r2SCAN on HSE06 geometries gives Al on Hf's site next to W on Hf's site in monoclinic HfO2 in P21/c (charge 0, spin 1/2, about C1 symmetry, nucleus: Hf with 7 O at 2.03 to 2.31 Å, 3.49 Å from the atom with the most spin) a site spin magnetisation (Voronoi-cell integration) of 0.004 electrons. r2SCAN on HSE06 geometries predicts that the Sr(Hf) defect in ordered Hf0.5Zr0.5O2 in Pc (polar orthorhombic phase, Hf and Zr in alternate (001) planes, charge -1, spin 1/2, about C1 symmetry, nucleus: Hf with 7 O at 2.04 to 2.25 Å, 3.15 Å from the atom with the most spin) (remark: this charge is never the stable one) has a site spin magnetisation (Voronoi-cell integration) of -0.004 electrons. DD-PBE0 on HSE06 geometries gives the Ru(Si) defect in 4H-CSi (4H polytype, charge +1, spin 1/2, on the hexagonal site of Si, about C1 symmetry, nucleus: Si with 4 C at 1.88 to 1.90 Å, 3.12 Å from the atom with the most spin) (remark: sensitive to the k-mesh) a site spin magnetisation (Voronoi-cell integration) of 0.015 electrons. HSE06 predicts that Zr(Y)–Zr(Y) in cubic O3Y2 in Ia-3 (charge -1, spin 1/2, on the Y site with 6 O at a mean 2.28 Å and the Y site with 6 O at a mean 2.28 Å, about C1 symmetry, nucleus: Zr with 6 O at 2.16 to 2.26 Å, part of the defect and with the most spin) has a site spin magnetisation (Voronoi-cell integration) of 0.455 electrons, a site-projected net spin of s character (PAW sphere) of 0.046 electrons, an integrated p spin density inside the atomic PAW sphere of 0.001 electrons, a N_d↑ − N_d↓ in the atom's PAW sphere of 0.265 electrons and a N_f↑ − N_f↓ in the atom's PAW sphere of 0.001 electrons. r2SCAN on HSE06 geometries gives Vac(Si)–Te(Si) in Si (charge 0, spin 1, about C3v symmetry, nucleus: Te with 3 Si at 2.60 Å, part of the defect, 3.53 Å from the atom with the most spin) (remark: the ground state is unsure) a site spin magnetisation (Voronoi-cell integration) of 0.024 electrons. PBEsol on HSE06 geometries gives Vac(Si)–Sn(Ge) in zinc blende Si0.5Ge0.5 in F-43m (an ordered alloy, charge 0, spin 1, about C3v symmetry, nucleus: Si with 4 Ge at 2.40 Å, 6.09 Å from the atom with the most spin, mean of 6 alike) (remark: the ground state is unsure; probably depends on the cell's size) a site spin magnetisation (Voronoi-cell integration) of 0.013 electrons. HSE06 predicts that Al on Zr's site next to Ta on Zr's site in monoclinic ZrO2 in P21/c (charge -1, spin 1/2, about C1 symmetry, nucleus: Zr with 7 O at 2.06 to 2.34 Å, 3.24 Å from the atom with the most spin) has a site spin magnetisation (Voronoi-cell integration) of 0.068 electrons, a site-projected net spin of s character (PAW sphere) of 0.004 electrons, a N_d↑ − N_d↓ in the atom's PAW sphere of 0.047 electrons and a N_f↑ − N_f↓ in the atom's PAW sphere of 0.001 electrons. HSE06 predicts that the Ca(Sn) defect in rutile O2Sn in P42/mnm (charge -1, spin 1/2, about Cs symmetry, nucleus: Sn with 6 O at 1.99 to 2.12 Å, 2.12 Å from the atom with the most spin) has a site spin magnetisation (Voronoi-cell integration) of -0.006 electrons, a site-projected net spin of s character (PAW sphere) of -0.003 electrons, an integrated p spin density inside the atomic PAW sphere of -0.007 electrons, a N_d↑ − N_d↓ in the atom's PAW sphere of -0.003 electrons and a N_f↑ − N_f↓ in the atom's PAW sphere of 0.001 electrons.